DFT results

Calculations on LiBa3CeMgCd4As7 [R3m, rhombohedral] with HSE06 hybrid DFT yield a lattice thermal conductivity along a at 300 K by the Boltzmann equation in HSE06 of 3.10 W/(m K), a lattice thermal conductivity along b at 300 K by the Boltzmann equation in HSE06 of 3.10 W/(m K), a lattice thermal conductivity along c at 300 K by the Boltzmann equation in HSE06 of 1.71 W/(m K), a free path beyond which half of the heat is carried at 300 K by the Boltzmann equation in HSE06 of 34.4 nm, a mean lattice thermal conductivity with one isotope of each element at 300 K by the Boltzmann equation in HSE06 of 2.66 W/(m K) and a share of the heat-carrying phonons' scattering that is by four-phonon collisions at 300 K by the Boltzmann equation in HSE06 of 5.6 %.